Calculated properties

When the initial uptake of (cyclopentadienyl)tris(dimethylamido)hafnium after the inhibitor butanethiol (100 Pa; a layer with a one-molecule gap in each cell wherever it stays) on bare Cu(111) versus amorphous HfO2 with 6.7 OH per nm² (precursor at 10 Pa) is calculated with transition-state theory on optB88-vdW//r2SCAN+rVV10 (no better than guessing on published processes) (remark: r2SCAN+rVV10 missed its lab check on sticking probabilities; first steps on ideal surfaces, not a film's selectivity; one patch of a glass that a learned potential made; this approach missed its lab check on selectivity; uptake on Cu(111) is rough; uptake on HfO2 is rough), the log10 of the uptake rate on Cu(111) over that on HfO2 (150 °C) is -23.4 and the log10 of the uptake rate on Cu(111) over that on HfO2 (250 °C) is -19.6.